Calculated properties

Q: What does r2SCAN+rVV10 give for the reaction Ge2H6(g) → GeH3* + GeH3* (dissociative adsorption; GeH3 goes to the Ge atom and GeH3 to the Si atom) at the two atoms of one dimer (bare Ge and bare Si) on otherwise hydrogen-terminated Ge(001) 2x1 surface (surface supercell of 2.56 nm²) (remark: not checked against measurements)?
A: The adsorption energy of the reactant before it reacts (negative values mean binding) is -0.61 eV and the E_rxn at the most stable site found (product vs. separated reactants) is -2.35 eV.

Q: What does r2SCAN + Landauer transport give for Ni at the Σ5 (210)[001] symmetric tilt grain boundary in fcc Rh (substituting for Rh, 3.1 solute atoms per nm²) (remark: this method missed its lab check on pure metals' clean boundaries; what a magnetic solute adds depends strongly on the functional; the functionals differ on the solute's moment; may not be converged)?
A: The Δγ_GB (specific resistance change from the clean GB) is 0.109 fΩ m², the RA product is 0.417 fΩ m², the mean electron reflection probability is 49.6 % and the area-normalized Landauer conductance is 1.188 ×10¹⁵ S/m².